First-principles data

crystal & space group & case & method & remark & result \\
\hline
Cd₃Pb₄Se₄Te₃ & Cm & - & SevenNet-l3i5 (machine-learned potential) & - & volume 29.8 Å^3/atom \\
Al₂CuIr₂NiTi₂ & P-4m2 & neutral Ni antisite on the Al site, relative to the pure elements, supercell of 32 atoms & PET-OMat-S (machine-learned potential) & - & formation enthalpy 1.39 eV \\
NbMnIrAl & F-43m & (110) surface, 4.3 Å film & HSE06 & - & net spin moment 0.62 μB/atom \\
Ir₇Zr & Fm-3m & - & LDA & - & N(E) within ~0.4 eV of EF 0.755 states/eV per atom \\
AlInGa2O6 & P31 & - & TASK & - & median energy of optical transitions 12.51 eV \\
AgCa₂In(110) & Fm-3m & thickness t = 5.3 Å & HISS & - & E_vac − EF 3.08 eV \\
B₂CCo₂Gd(100) & I4/mmm & thickness t = 3.5 Å & r2SCAN & - & net spin moment 1.53 μB/atom \\
CaCd3O4 & P4/mmm & neutral Ca vacancy, 32-atom cell & r2SCAN & - & average nearest-neighbor outward relaxation at the defect site 0.136 Å; largest displacement magnitude among host-lattice atoms 0.202 Å \\
Ru4Bi7Pb & Cm & - & PET-MAD-S 1.6 (machine-learned potential) & doubtful: the cell and its end members may not have kept one structure & ΔE_mix vs. Pnnm RuBi₂ and Pnnm RuPb₂ 7.271 meV atom⁻¹ \\
C₂NTi₃ & Immm & - & PBEsol & - & heat of formation -1.30 eV per atom \\
RuO2 & Pa-3 & Nb substituting for Ru, 1 in 8 & optPBE-vdW & - & N(E) within ~0.4 eV of EF 0.635 states/eV per atom \\
GeSiTa & Fmm2 & - & SCAN+rVV10 & doubtful: it includes the strain energy of another functional's geometry & ΔE_mix vs. I4/mmm TaGe₂ and I4/mmm TaSi₂ 13.42 meV atom⁻¹ \\